- gas-phase protolysis MnCp2 + PH3 → Mn(PH2)Cp + CpH: ωB97X-D3(BJ) length of the newly formed Mn–P bond in the first product 2.40 Å, MBO(Mn–P) for the new bond in the first product 1.00, Hirshfeld partial charge on the Mn atom of the first product 0.36 e, length of the new hydrogen–carbon bond in the second reaction product 1.11 Å, Mayer bond order of the new H-C bond in the second product 0.92